DFT results

When the first transition state in the aqueous cleavage of the Si-Ge bond of Si(OH)F2-GeH3 (a cluster model of SiGe) by water (3 further explicit waters, in pure water, associative path; at this point: Si-O forms and 2 H transfers) is calculated with ωB97M-V/SMD//B3LYP-D4, the Si-Ge Wiberg bond order (bond to the leaving group) is 0.85, the intrinsic atomic orbital charge on the central Si is 1.65 e, the intrinsic atomic orbital charge on the leaving Ge is 0.09 e and the Si-O Wiberg bond order (forming bond) is 0.51.